First-principles data

r²SCAN+rVV10 run on P21 HfZrO4(001) [ferroelectric hafnia (100)] on P42/nmc ZrO2(001) finished: separation work = 3.49 J/m2, shortest distance across the interface = 2.13 Å, interface dipole = 0.167 eV
r²SCAN+rVV10 run on Pt (111) (Fm3̄m) deposited on Ti₂AlC (0001) (P6₃/mmc), coincidence cell 2 finished: separation work = 6.36 J/m2, shortest distance across the interface = 2.44 Å, contact potential = 1.06 eV